Simulation summary

YAg2 [I4/mmm], r2SCAN structure
functional: PBEsol + Boltzmann transport with a constant mean free path
remark: the same calculation in r2SCAN missed its lab check
apparent carrier concentration from the magnitude of the mean Hall coefficient at 295 K: 4.91 ×10²² cm⁻³
Hall mobility at 295 K normalized to a 1 nm mean free path: 0.789 cm² V⁻¹ s⁻¹

trigonal intermetallic Pd13Tl9 [P-3m1], cell and coordinates from the r²SCAN meta-GGA
functional: r2SCAN + Boltzmann transport with a constant mean free path
remark: this method missed its lab check; the bands' parts of the mean Hall coefficient nearly cancel, so unequal scattering could change even its sign
apparent carrier concentration from the magnitude of the mean Hall coefficient at 295 K: 3.36 ×10²² cm⁻³
Hall mobility at 295 K normalized to a 1 nm mean free path: 0.750 cm² V⁻¹ s⁻¹

A15 V3As, cell and coordinates from the r²SCAN meta-GGA
functional: LAK + Boltzmann transport with a constant mean free path
remark: the same calculation in r2SCAN missed its lab check
apparent carrier concentration from the magnitude of the mean Hall coefficient at 295 K: 0.756 ×10²² cm⁻³
Hall mobility at 295 K normalized to a 1 nm mean free path: 3.26 cm² V⁻¹ s⁻¹

orthorhombic copper germanium sulfide (Cu2GeS3) [Imm2], at the r2SCAN equilibrium geometry, lattice constants ordered a < c < b
functional: PBEsol + Boltzmann transport with a constant mean free path
remark: the same calculation in r2SCAN missed its lab check; its Fermi surface is small, so slight doping could change this greatly; it has a gap, or nearly one, in some functional, so may be no metal; so anisotropic that a polycrystal's value can lie far from the mean
apparent carrier concentration from the magnitude of the mean Hall coefficient at 295 K: 0.0674 ×10²² cm⁻³
Hall mobility at 295 K normalized to a 1 nm mean free path: 4.83 cm² V⁻¹ s⁻¹

cubic sodium thallide (NaTl) [Fd-3m], cell and coordinates from the r²SCAN meta-GGA
functional: r2SCAN+SOC + Boltzmann transport with a constant mean free path
remark: the same calculation in r2SCAN missed its lab check; the lattice has imaginary phonons at 295 K in one or more functionals
apparent carrier concentration from the magnitude of the mean Hall coefficient at 295 K: 0.121 ×10²² cm⁻³
Hall mobility at 295 K normalized to a 1 nm mean free path: 6.63 cm² V⁻¹ s⁻¹

LuNi4Sn [F-43m], r2SCAN structure
functional: HSE06 + Boltzmann transport with a constant mean free path
remark: the same calculation in r2SCAN missed its lab check
apparent carrier concentration from the magnitude of the mean Hall coefficient at 295 K: 3.06 ×10²² cm⁻³
Hall mobility at 295 K normalized to a 1 nm mean free path: 1.34 cm² V⁻¹ s⁻¹

tetragonal dihafnium silicide (Hf2Si) [I4/mcm], cell and coordinates from the r²SCAN meta-GGA
functional: PBEsol + Boltzmann transport with a constant mean free path
remark: the same calculation in r2SCAN missed its lab check; so anisotropic that a polycrystal's value can lie far from the mean
apparent carrier concentration from the magnitude of the mean Hall coefficient at 295 K: 1.44 ×10²² cm⁻³
Hall mobility at 295 K normalized to a 1 nm mean free path: 2.28 cm² V⁻¹ s⁻¹

orthorhombic iridium silicide Ir2Si [Pnma], structure optimized with r2SCAN, axes chosen so that c > a > b
functional: LAK + Boltzmann transport with a constant mean free path
remark: the same calculation in r2SCAN missed its lab check
apparent carrier concentration from the magnitude of the mean Hall coefficient at 295 K: 25.7 ×10²² cm⁻³
Hall mobility at 295 K normalized to a 1 nm mean free path: 0.134 cm² V⁻¹ s⁻¹

CaPdIn2 [Cmcm], r2SCAN structure, axes a < c < b
functional: LAK + Boltzmann transport with a constant mean free path
remark: the same calculation in r2SCAN missed its lab check
apparent carrier concentration from the magnitude of the mean Hall coefficient at 295 K: 7.07 ×10²² cm⁻³
Hall mobility at 295 K normalized to a 1 nm mean free path: 0.562 cm² V⁻¹ s⁻¹

hexagonal palladium arsenide Pd2As [P-62m], cell and coordinates from the r²SCAN meta-GGA
functional: r2SCAN + Boltzmann transport with a constant mean free path
remark: this method missed its lab check; the bands' parts of the mean Hall coefficient nearly cancel, so unequal scattering could change even its sign
apparent carrier concentration from the magnitude of the mean Hall coefficient at 295 K: 29.0 ×10²² cm⁻³
Hall mobility at 295 K normalized to a 1 nm mean free path: 0.148 cm² V⁻¹ s⁻¹

Heusler Au2ZrIn [Fm-3m], cell and coordinates from the r²SCAN meta-GGA
functional: LAK + Boltzmann transport with a constant mean free path
remark: the same calculation in r2SCAN missed its lab check
apparent carrier concentration from the magnitude of the mean Hall coefficient at 295 K: 1.40 ×10²² cm⁻³
Hall mobility at 295 K normalized to a 1 nm mean free path: 3.06 cm² V⁻¹ s⁻¹

Y2Ni3Si5 [Ibam], r2SCAN structure, axes c < a < b
functional: r2SCAN+SOC + Boltzmann transport with a constant mean free path
remark: the same calculation in r2SCAN missed its lab check
apparent carrier concentration from the magnitude of the mean Hall coefficient at 295 K: 0.699 ×10²² cm⁻³
Hall mobility at 295 K normalized to a 1 nm mean free path: 3.72 cm² V⁻¹ s⁻¹